Calculated properties

[hybrid DFT (HSE06)] tetragonal GeO2, substitutional Co on the Ge site, total magnetization (μB): 0 for q = -1, 1 for q = -2, metastable minimum for q = -2 (remark: a lower electronic state was found; such values missed their lab check): relaxation energy (charge -1, from the geometry of charge -2) = 1.09 eV, Huang Rhys factor (charge -1, from the geometry of charge -2) = 15, effective phonon energy (charge -1, along the -1/-2 configuration coordinate) = 68 meV, relaxation energy (charge -2, from the geometry of charge -1) = 1.09 eV, Huang Rhys factor (charge -2, from the geometry of charge -1) = 15, effective phonon energy (charge -2, along the -1/-2 configuration coordinate) = 66 meV
[DFT (r2SCAN)] 4H-SiC (P63mc), B on Si's site next to Mg on Si's site, on the quasi-cubic site of Si and the quasi-cubic site of Si, net spin 2 μB at charge +1 and 3 μB at charge 0 (remark: the spin is unsure; a lower electronic state was found; one charge would lose its carrier to a band; from an extrapolated curve; such values missed their lab check): relaxation energy (charge +1, from the geometry of charge 0) = 0.28 eV, Huang Rhys factor (charge +1, from the geometry of charge 0) = 5.8
[hybrid DFT (HSE06)] alpha-Al2O3 (R-3c, No. 167), substitutional Tc on the Al site, overall spin moment 2 μB when the defect charge is +2, 3 μB when it is +1 (remark: such values missed their lab check): relaxation energy (charge +2, from the geometry of charge +1) = 1.05 eV, Huang Rhys factor (charge +2, from the geometry of charge +1) = 13, effective phonon energy (charge +2, along the +2/+1 configuration coordinate) = 72 meV, relaxation energy (charge +1, from the geometry of charge +2) = 1.18 eV, Huang Rhys factor (charge +1, from the geometry of charge +2) = 14, effective phonon energy (charge +1, along the +2/+1 configuration coordinate) = 76 meV
[hybrid DFT (HSE06)] cubic Y2O3 (Ia-3, No. 206), substitutional Zr on the Y site, 6-fold O-coordinated Y site, mean distance 2.28 Å, total magnetic moment 0 μB for q = +1 and 1 μB for q = 0, metastable configuration for q = +1 (remark: from an extrapolated curve; such values missed their lab check): relaxation energy (charge 0, from the geometry of charge +1) = 1.04 eV, Huang Rhys factor (charge 0, from the geometry of charge +1) = 25
[DD-r²SCAN] diamond cubic Si (Fd-3m), Pt on Si's site next to interstitial Li, net spin 1 μB at charge 0 and 2 μB at charge -1 (remark: the spin is unsure; such values missed their lab check): relaxation energy (charge 0, from the geometry of charge -1) = 0.09 eV, Huang Rhys factor (charge 0, from the geometry of charge -1) = 4.6, effective phonon energy (charge 0, along the 0/-1 configuration coordinate) = 21 meV, relaxation energy (charge -1, from the geometry of charge 0) = 0.10 eV, Huang Rhys factor (charge -1, from the geometry of charge 0) = 5.3, effective phonon energy (charge -1, along the 0/-1 configuration coordinate) = 19 meV
[HISS] α-quartz SiO2 (P3221), Mg on Si's site next to a vacancy of O, net spin 1 μB at charge -1 and 0 μB at charge -2, in a metastable form at charge -2 (remark: such values missed their lab check): relaxation energy (charge -1, from the geometry of charge -2) = 1.78 eV, Huang Rhys factor (charge -1, from the geometry of charge -2) = 46, effective phonon energy (charge -1, along the -1/-2 configuration coordinate) = 33 meV, relaxation energy (charge -2, from the geometry of charge -1) = 2.00 eV, Huang Rhys factor (charge -2, from the geometry of charge -1) = 40, effective phonon energy (charge -2, along the -1/-2 configuration coordinate) = 44 meV
[hybrid DFT (HSE06)] monoclinic ZrO2 (P21/c), Sn on Zr's site, net spin 1 μB at charge -1 and 0 μB at charge -2 (remark: one charge is never the lowest (negative U); such values missed their lab check): relaxation energy (charge -1, from the geometry of charge -2) = 1.14 eV, Huang Rhys factor (charge -1, from the geometry of charge -2) = 23, effective phonon energy (charge -1, along the -1/-2 configuration coordinate) = 44 meV, relaxation energy (charge -2, from the geometry of charge -1) = 1.03 eV, Huang Rhys factor (charge -2, from the geometry of charge -1) = 21, effective phonon energy (charge -2, along the -1/-2 configuration coordinate) = 42 meV
[HISS] GaN, substitutional B on the Ga site next to a missing N atom, total magnetization (μB): 1 for q = +2, 0 for q = +1, metastable minimum for q = +1 (remark: one charge is never the lowest (negative U); such values missed their lab check): relaxation energy (charge +2, from the geometry of charge +1) = 1.06 eV, Huang Rhys factor (charge +2, from the geometry of charge +1) = 44, effective phonon energy (charge +2, along the +2/+1 configuration coordinate) = 22 meV, relaxation energy (charge +1, from the geometry of charge +2) = 1.12 eV, Huang Rhys factor (charge +1, from the geometry of charge +2) = 41, effective phonon energy (charge +1, along the +2/+1 configuration coordinate) = 25 meV
[DFT (r2SCAN)] diamond (C), Rh at a substitutional site, overall spin moment 0 μB when the defect charge is +1, 1 μB when it is 0 (remark: such values missed their lab check): relaxation energy (charge +1, from the geometry of charge 0) = 0.30 eV, Huang Rhys factor (charge +1, from the geometry of charge 0) = 8.1, effective phonon energy (charge +1, along the +1/0 configuration coordinate) = 37 meV, relaxation energy (charge 0, from the geometry of charge +1) = 0.26 eV, Huang Rhys factor (charge 0, from the geometry of charge +1) = 7.4, effective phonon energy (charge 0, along the +1/0 configuration coordinate) = 35 meV
[hybrid DFT (HSE06)] β-Si3N4, substitutional P on the Si site next to substitutional P on the Si site, overall spin moment 0 μB when the defect charge is 0, 1 μB when it is -1 (remark: it has rearranged away from the named sites; one charge is never the lowest (negative U); such values missed their lab check): relaxation energy (charge 0, from the geometry of charge -1) = 2.11 eV, Huang Rhys factor (charge 0, from the geometry of charge -1) = 29, effective phonon energy (charge 0, along the 0/-1 configuration coordinate) = 69 meV, effective phonon energy (charge -1, along the 0/-1 configuration coordinate) = 37 meV, emission width at 0 K (hole capture at charge -1) = 0.66 eV
[DFT (r2SCAN)] beta-Ga2O3, substitutional Pb on the Ga site, Ga site, CN = 6 (O), d_avg = 2.00 Å, M = 0 μB (q = +1), 1 μB (q = 0) (remark: one charge is never the lowest (negative U); such values missed their lab check): relaxation energy (charge +1, from the geometry of charge 0) = 1.11 eV, Huang Rhys factor (charge +1, from the geometry of charge 0) = 26, effective phonon energy (charge +1, along the +1/0 configuration coordinate) = 37 meV, effective phonon energy (charge 0, along the +1/0 configuration coordinate) = 32 meV
[DFT (r2SCAN)] MgO (Fm-3m), Rh on Mg's site, net spin 0 μB at charge +1 and 1 μB at charge 0 (remark: such values missed their lab check): relaxation energy (charge +1, from the geometry of charge 0) = 1.46 eV, Huang Rhys factor (charge +1, from the geometry of charge 0) = 20, effective phonon energy (charge +1, along the +1/0 configuration coordinate) = 66 meV, relaxation energy (charge 0, from the geometry of charge +1) = 1.56 eV, Huang Rhys factor (charge 0, from the geometry of charge +1) = 22, effective phonon energy (charge 0, along the +1/0 configuration coordinate) = 65 meV